Computed values

Formula & Symmetry & System & Theory & Remark & Result \\
\hline
α-cristobalite SiO2(101) with 4.9 single silanols per nm² & - & band of the O-H stretch of hydrogen-bonded OH bonded to Si (one mode per cell) at the reacting site after the step In-O-H* + HfCl4 → In-O-HfCl3* + HCl (earlier: InMe3 binds at O-H and loses Me as CH4, then H2O replaces the grafted group's Me with OH, releasing CH4 (twice)), 1.6 nm² cell & rev-vdW-DF2 & the product may have lower forms & ⟨d⟩ of the stretching bonds 1.000 Å \\
MoS2 & P63/mmc & 2H polytype, in shear on (0001) along [2-1-10], other stresses relaxed & r²SCAN+rVV10 & - & min. phonon freq. (6.1% shear strain, small-supercell q-points, excl. Γ acoustic modes, imaginary if < 0) 0.60 THz \\
slab of Ge(111) whose top-layer atoms are each capped with one H & - & etch step (*Ge)Si(OH)3 + HF(g) + H2O(g) → *GeH + H2O(g) + SiF(OH)3(g) (HF breaking the last Si-Ge back bond, with H2O as the proton's relay), 1.25 nm² supercell & r²SCAN+rVV10 & its k-points omit Γ, so the gap may be too wide & position of the slab's highest filled level prior to reaction, with the vacuum level set to zero -4.57 eV; pre-reaction lowest unoccupied energy level of the slab with respect to vacuum -3.09 eV; top of the slab's occupied states relative to vacuum at the end of the step, with any evolved gas removed -4.69 eV; vacuum-aligned lowest unoccupied level of the product slab, free of gaseous products -3.20 eV \\
anatase TiO$_2$ supercell of 8 formula units with 1 Ti replaced by Bi and 1 H added interstitially & - & stress-free P1 structure, lowest-energy arrangement identified, parent anatase axes, a ≤ b & r²SCAN+rVV10 & this method missed its lab check; the cell is polar, so this may be a frozen ferroelectric's response & fractional soft-mode contribution to ε$_{ion}$ along c 0.13 \\
bilayer of α-In2Se3-type Al2Se3 (fourfold side up) on α-In2Se3-type Al2Se3 (fourfold side down) midway between AbBcA BcAaB and AbBcA CaBbC stacking & - & stacking sequence read from the bottom up, capital letters denote anions & r²SCAN+rVV10 & not checked against measurements & energy relative to the AbBcA BcAaB stacking 16.64 meV per unit cell; vdW gap d$_{vdW}$ (atomic plane to atomic plane) 3.446 Å \\
monoclinic ZrO2 & P21/c & Mn on Zr's site, charge +2, spin 1/2, about C1 symmetry, nucleus: O with 1 Mn at 1.87 Å and 2 Zr at 2.10 Å, 1.87 Å from the atom with the most spin & r²SCAN on HSE06 geometries & the ground state is unsure; may be spin-contaminated & ¹⁷O C$_Q$ -4.02 MHz; atomic spin population (Voronoi partitioning) -0.003 electrons \\
added boron atom in amorphous WN & - & in one cell, at the highest saddle of the easiest endless path, with nearby atoms N 1.48, N 1.50, W 2.14, W 2.31, W 2.60 Å away, without zero-point energy & PBEsol on rescaled r²SCAN geometries & not checked against measurements; a most stable site has a host atom moved to another place, and a lower one may have been missed; for H in metallic glasses such barriers are mostly above the measured ones; a learned potential made the glass & diffusion barrier 2.34 eV \\
post-reactive complex in the gas-phase reaction of WH(O)F$_3$ with H$_2$ to give WH$_2$(O)F$_2$ and HF & - & in the singlet electronic state & PW6B95-D3(BJ)//ωB97X-D3(BJ) & not checked against measurements & relative enthalpy at 298 K (vs. separated reactants) 83.1 kJ/mol \\
NaCl & Fm-3m & in tension along [111], other stresses relaxed & RPBE & - & σ$_{true}$ at 15% tensile strain 4.65 GPa; σ$_{true}$ at 17.5% tensile strain 5.36 GPa; σ$_{true}$ at 20% tensile strain 6.04 GPa \\
polar orthorhombic (Pca21) HfO2 with Ca on 6.25% of the cation sites and Nb on 12.5% of the cation sites & - & stress-free, one quasi-random Hf26Nb4Ca2O64 cell, uniform polarization reversal with the polar and spacer layers swapping roles & r²SCAN+rVV10 & - & average anion displacement relative to the cations 0.558 Å; path-averaged dynamical charge of the anion -1.98 e \\
bare Rh(111) & - & Cl atom (bonded to 3 Rh of the surface; one of 2 alike) of the adsorbed product of the step SiH2Cl* → SiH2* + Cl* (earlier: SiH2Cl2 dissociates at its bond to Cl), coverage 1.01 per nm² & RPBE ΔSCF on r²SCAN+rVV10 geometries & its lab check passed, but had no case like this; the product may have lower forms & E$_B$(Cl 2p3/2) (E$_F$ = 0, calibrated to one experimental line) 198.60 eV \\
4H-silicon carbide & #186 & antisite C on the Si sublattice adjacent to antisite Si on the C sublattice (CSi–SiC), most stable geometry for each charge state & HSE & not checked against measurements & (+1/0) charge transition level above the VBM at -1.5% hydrostatic volume change 0.478 eV; (+1/0) charge transition level above the VBM at +1.5% hydrostatic volume change 0.435 eV; Fermi level above E$_V$ at which the stable charge state changes between +1 and 0, with -2% biaxial strain in the (001) plane 0.521 eV; Fermi level above E$_V$ at which the stable charge state changes between +1 and 0, with +2% biaxial strain in the (001) plane 0.252 eV; defect level E(+1/0) − E$_v$ in the most stable orientation, uniaxially stressed along [100] to -1% strain 0.483 eV; defect level E(+1/0) − E$_v$ in the most stable orientation, uniaxially stressed along [100] to +1% strain 0.433 eV \\